r2SCAN run on Nb2CrFe [#123] finished: net magnetic moment μ = 0.30 μB per atom
r²SCAN+rVV10 run on C18H12F4MnN2O6 [P-1] finished: net magnetic moment μ = 0.12 μB per atom
r2SCAN run on K3Ca2OsO6 [#12] finished: net magnetic moment μ = 0.00 μB per atom
r²SCAN+rVV10 run on Ba2ZnSb [Amm2] finished: net magnetic moment μ = 0.17 μB per atom
r2SCAN run on AcTcO4Br [C2/m] finished: net magnetic moment μ = 0.00 μB per atom
r2SCAN run on Ag2Ta2O7 [#227] finished: net magnetic moment μ = 0.18 μB per atom
r2SCAN run on Fe2SnSb2 [C2/c] finished: net magnetic moment μ = 0.00 μB per atom
r2SCAN run on Sc2CoNi2 [#71] finished: net magnetic moment μ = 0.00 μB per atom